Simulation summary

When AlSeCl7 in R3m is calculated with r2SCAN+D4, the main component V_zz of the chlorine EFG tensor is 36.64 10²¹ V/m², the Cl quadrupolar asymmetry parameter η_Q is 0.01, the ³⁵Cl NQR frequency is 36.19 MHz and the C_Q(³⁵Cl) is 72.38 MHz. When ZrCu2Zn in Fm-3m (element: Zn) is calculated with PBEsol, harmonic, the PBEsol frequency of the lowest zone-center optical mode (imaginary given as negative) is 141 cm⁻¹, the highest zone-centre vibrational frequency in PBEsol neglecting LO–TO splitting is 225 cm⁻¹, the min ω_ph(q) over cell-doubling q (PBEsol, < 0 if imaginary) is 38 cm⁻¹, the largest imaginary phonon frequency from PBEsol (shown as negative, 0 if none) is 0 cm⁻¹, the PBEsol highest phonon frequency ω_max is 233 cm⁻¹ and the centroid of the PBEsol phonon density of states is 150 cm⁻¹. We ran HSE06 on NaMoO3F in Pnma and found that its optical dielectric constant is 2.95, its lowest zone-centre optical mode frequency is 27 cm⁻¹ and its maximum zone-center phonon frequency with LO-TO splitting is 1060 cm⁻¹. When ordered BiIn0.5Ga0.5O3 in R3 is calculated with r²SCAN, the computed band gap is 3.55 eV. We ran phonons at Γ and the response to a field (r2SCAN) on NaScS2 in I41/amd (temperature: 300, bands: hse06, carriers: holes, doping: 19) and found that its total (electronic + ionic) dielectric constant passed to AMSET is 27.1 and its effective polar optical phonon energy ħω_po is 41 meV. When Zr2PS2 in P-3m1 is calculated with rev-vdW-DF2, the magnetization M is 0.00 Bohr magnetons per atom. We ran phonons alone in PBEsol, at 300 K on RbIr4Si3 in P4/mmm and found that its electron mean free path λ (300 K) is 17.9 nm. We ran r2SCAN+rVV10 on ThSbN in P4/nmm and found that its D_calc is 8.71 g cm⁻³, its signed distance to the hull of all other phases (positive above) is -6 meV atom⁻¹, its cohesive energy (E_coh) is 6.14 eV/atom and its DOS at the Fermi level is 0.18 per eV per atom. We ran PBE, from the Fermi surface on Ti7Ru4Cu4 in I4/mmm and found that its mean intraband plasma frequency is 2.89 eV. When Mg2PdIn2 in P4mm (wavelength: 633, thickness: 10) is calculated with r2SCAN, for the best-conducting or the mean polarisation, the lowest plasmon energy (best-conducting or mean polarization) is 11.66 eV. When MgAgAl in Imma is calculated with r²SCAN, the D_calc is 4.88 g cm⁻³, the signed distance to the hull of all other phases (positive above) is 10 meV atom⁻¹, the cohesive energy (E_coh) is 2.86 eV/atom and the DOS at the Fermi level is 0.21 per eV per atom. When Mg3Ge in Fm-3m (wavelength: 250, thickness: 10) is calculated with PBEsol, for the best-conducting or the mean polarisation, the lowest plasmon energy (best-conducting or mean polarization) is 12.71 eV.